{"formula": "ZrFe12", "sg": "Immm", "case": "neutral Fe vacancy (site 3 of 3), 26-atom cell, Fe-rich", "xc": "PBEsol", "remark": "doubtful: it relaxed to a cell whose proportions differ from the given one's by over 8%", "formation energy [eV]": 1.96}
{"formula": "Mn3FeNi2", "sg": "P4/mmm", "case": "(110) surface, 6.0 Å film", "xc": "r²SCAN", "remark": "doubtful", "surface energy [J/m²]": 2.11}
{"formula": "Ti₅Si₃N", "sg": "P6₃/mcm", "case": "neutral N_Si, 36-atom cell", "xc": "PBEsol", "density of states within about 0.4 eV of the Fermi level [states/eV per atom]": 0.533}
{"formula": "Ni2SeTe2", "sg": "P-1", "xc": "r²SCAN", "volume [Å³ per atom]": 20.6}
{"formula": "Ca₂Ge₃O₈", "sg": "C2/m", "xc": "r2SCAN+D3(BJ)-ATM", "formation energy [eV per atom]": -2.41}
{"formula": "Ag2GeSbS4", "sg": "Pmn21", "case": "(110) surface, 10.3 Å film", "xc": "LDA", "remark": "doubtful: it includes the strain energy of another functional's geometry", "surface energy [J/m²]": 0.31}
{"formula": "cesium palladium bromide (CsPdBr₃)", "sg": "C2/c", "xc": "LDA (VWN)", "mean electron effective mass [electron masses]": 0.78}
{"formula": "TiMoSn", "sg": "I4/mmm", "case": "(110) surface, 8.9 Å film", "xc": "LDA", "density of states within about 0.2 eV of the Fermi level [states/eV per atom]": 0.979}
{"formula": "In2Ga2Te3S3", "sg": "Cm", "xc": "rev-vdW-DF2", "median energy of the optical transitions [eV]": 3.571, "energy of mixing from InGaS3 and InGaTe3 in the Cmc21 structure [meV/atom]": 56.87}
{"formula": "SnGe5Si8", "sg": "R3m", "case": "neutral Ge interstitial, 42-atom cell", "xc": "vdW-DF2", "density of states within about 0.4 eV of the Fermi level [states/eV per atom]": 0.130}
{"formula": "ZrMnGa₅ intermetallic", "sg": "P4/mmm", "case": "neutral Zr_Ga (11-fold site), 28-atom cell", "xc": "PBEsol+DMFT", "largest lasting moment of a d shell in the paramagnet [μB]": 1.929, "largest instantaneous moment of a d shell [μB]": 2.567}
{"formula": "strontium scandium silver telluride (SrScAgTe₃)", "sg": "P2₁/m", "case": "(1 0 0) surface plane, 16.2 Å film", "xc": "HSE06", "theoretical band gap [eV]": 1.22}
{"formula": "CaZn2GaAl", "sg": "Imm2", "xc": "r²SCAN", "theoretical band gap [eV]": 0.00}
{"formula": "BaIr₂Sn₂ intermetallic", "sg": "P4/nmm", "case": "(1 0 0) surface plane, 6.8 Å film", "xc": "PBEsol", "surface energy [J/m²]": 0.96}
{"formula": "lanthanum chromium carbide (La₂Cr₂C₃)", "sg": "C2/m", "case": "Mo_Cr, 1 in 8", "xc": "r²SCAN", "substitution energy [eV]": -0.08}
{"formula": "SrAg₃Al₂ intermetallic", "sg": "Cmcm", "case": "neutral Va_Ag (8-fold site), 24-atom cell", "xc": "SCAN+rVV10", "density of states within about 0.4 eV of the Fermi level [states/eV per atom]": 0.380}
{"formula": "CuAsSe(1 0 0) slab", "sg": "Pnma", "case": "17.4 Å film", "xc": "r²SCAN", "surface energy [J/m²]": 0.38}
{"formula": "Li₄Ge₂S₅O", "sg": "Cm", "xc": "r²SCAN", "density [g/cm³]": 2.671, "mean distance to the nearest neighbour [Å]": 2.145, "lattice constant a [Å]": 6.414, "lattice constant b [Å]": 11.52, "lattice constant c [Å]": 6.402, "β of the conventional cell [°]": 113.4}
{"formula": "VPtS₂Se₂", "sg": "C2/m", "xc": "r2SCAN+D3(BJ)", "net magnetic moment [μB per atom]": 0.19}
{"formula": "rubidium strontium chloride (RbSrCl₃)", "sg": "Pnma", "case": "(0 0 1) surface plane, 7.6 Å film", "xc": "r2SCAN+SOC", "remark": "doubtful: it includes the strain energy of another functional's geometry", "surface energy [J/m²]": 0.28}
{"formula": "MgGa", "sg": "P-6m2", "case": "(11-20) surface, 4.7 Å film", "xc": "HSE06", "remark": "doubtful: it includes the strain energy of another functional's geometry", "surface energy [J/m²]": 0.66}
{"formula": "lanthanum palladium germanide (La₃PdGe₃)", "sg": "Imm2", "xc": "r²SCAN", "lattice constant a [Å]": 4.282, "lattice constant b [Å]": 4.414, "lattice constant c [Å]": 18.95, "density [g/cm³]": 6.873, "mean distance to the nearest neighbour [Å]": 2.808, "shortest distance between two atoms [Å]": 2.435}
{"formula": "rutile-type RuO₂(1 0 0) slab", "case": "8.9 Å film", "xc": "PBEsol", "mean distance to the nearest neighbour [Å]": 1.911, "distance between the film's outermost nuclei [Å]": 8.635, "shortest distance between two atoms [Å]": 1.890}
{"formula": "Ca₆NiRhCu₂ intermetallic", "sg": "Pm", "xc": "PET-OMat-S (machine-learned potential)", "volume [Å³ per atom]": 25.3}